Q: What does r2SCAN give for MgCo6P4 in P-6m2?
A: The DOS near E$_{F}$ (about ±0.4 eV) is 0.547 states/eV per atom.

Task: estimate the PBE+D3(BJ) result for ordered Cd$_{0.25}$Hg$_{0.75}$Br$_{2}$ in P$\bar{4}$2m, tetragonal (-2% equibiaxial strain in (001)).
Answer: V/N 32.9 Å³/atom